DFT results

A La atom occupying an In lattice site (La_In) in cubic indium arsenide [F-43m] (electrically neutral) was studied in HSE (remark: from a small supercell, whose images affect the defect strongly), where its d_La–As (4 nearest As) equals 2.87 angstrom and its La–As bond-stretching stiffness for each of the 4 As atoms closest to La equals 5.8 eV/Å².